Computed values

We ran r2SCAN + T-matrix and Boltzmann transport on Mo on Ga's site in wurtzite GaN in P63mc (charge +1, 2 unpaired electrons, no free-carrier scattering, 1e20 defects/cm³) (remark: this method missed its lab check on dopants that give free carriers; the defect's scattering is probably a little low; leaves out scattering by the defect's spin or reorientation) and found that its κ$_{lat}$ perpendicular to c at room temperature is 147 W/m-K and its c-axis lattice thermal conductivity κ$_{L}$ at room temperature is 133 W/m-K. When the perovskite modification of BaTiO$_{3}$ ((111)-oriented film under 0% biaxial strain, space group R3m, pseudocubic setting with a ≤ b ≤ c) is calculated with DFT-LDA (remark: not checked against measurements; functionals give different space groups; the cell is polar, so this may be a frozen ferroelectric's response), the ionic polarization P$_{ion}$ (nominal charges) is 17.6 μC/cm2.